Computed values

Q: What does r2SCAN+rVV10 give for La2PBr2 in P-3m1?
A: The bulk modulus is 30 GPa.

Q: What does r²SCAN give for Al4LaNi2Zn in Immm?
A: The permittivity at 633 nm (ε1) is 0.81 and the permittivity at 633 nm (ε2) is 17.

Task: estimate the r2SCAN+U result for ZnFeO(PO4) in Cc.
Answer: hole mass (along c) 0.86 m_e, hole mass (along b) 5.3 m_e and hole mass (normal to the bc plane) 8.2 m_e

Task: estimate the r2SCAN + spin-orbit coupling result for PtS2 in Fd-3m.
Answer: valence spin splitting 0.00 meV, valence spin splitting coefficient α 0.00 eV Å, conduction spin splitting 0.00 meV and conduction spin splitting coefficient α 0.00 eV Å

Q: What does r2SCAN+rVV10 give for Br6K3Sb in P2_1/c?
A: The energy above hull is 13 meV/atom, the cohesive energy is 2.91 eV/atom, the density is 3.45 g/cm³ and the formation energy with spin-orbit coupling is -1.460 eV/atom.

Q: What does r²SCAN give for H6Li3Tc in Pnnm?
A: The plasma frequency is 1.27 eV, the rms Fermi velocity is 1.82 ×10⁵ m/s, the resistivity times mean free path is 79.3 ×10⁻¹⁶ Ω m², the lowest plasma frequency is 0.59 eV, the highest plasma frequency is 2.00 eV and the resistivity times mean free path along best axis is 31.0 ×10⁻¹⁶ Ω m².

Q: What does r²SCAN give for CeO4Pa in I4_1/amd?
A: The computed whole band gap of the insulating spin is 3.58 eV.

Q: What does r2SCAN+U give for Na2NiO8Se2 in P-1?
A: The electron mass (at 9° from [11−1]) is 0.61 m_e, the electron mass (at 16° from [1−10]) is 0.72 m_e and the electron mass (at 11° from [101]) is 0.81 m_e.